DFT results

1. CdHgSTe [R3m, No. 160], -3.6% biaxial strain in the (10-10) plane: MACE-MPA-0 (machine-learned potential) (remark: without LO-TO splitting) highest-frequency Γ mode without LO–TO splitting 267 cm-1
2. B4PBiSb2 [R3m]: DFT-LDA (remark: without LO-TO splitting) highest-frequency Γ mode without LO–TO splitting 750 cm-1
3. MgSeO$_{4}$ [Cmcm, No. 63]: DFT (r2SCAN) (remark: without LO-TO splitting) highest-frequency Γ mode without LO–TO splitting 970 cm-1
4. Ca$_{2}$Sb$_{2}$O$_{7}$ [C2/m, No. 12]: DFT (PBEsol) (remark: without LO-TO splitting) highest-frequency Γ mode without LO–TO splitting 818 cm-1
5. Hf$_{2}$CSi [P6$_{3}$/mmc, No. 194]: PET-OMAD-S (machine-learned potential) (remark: without LO-TO splitting) highest-frequency Γ mode without LO–TO splitting 588 cm-1
6. In$_{4}$GaP$_{3}$As$_{2}$ [R3m, No. 160], +1.5% uniaxial strain along [11-20]: DFT (r2SCAN) (remark: without LO-TO splitting) highest-frequency Γ mode without LO–TO splitting 334 cm-1
7. ZrNbMoN$_{3}$ [P-3m1, No. 164]: SevenNet-l3i5 (machine-learned potential) (remark: without LO-TO splitting) highest-frequency Γ mode without LO–TO splitting 748 cm-1
8. ordered ZnS$_{0.8}$Te$_{0.2}$ [I-4m2, No. 119]: DFT (PBEsol) (remark: without LO-TO splitting) highest-frequency Γ mode without LO–TO splitting 318 cm-1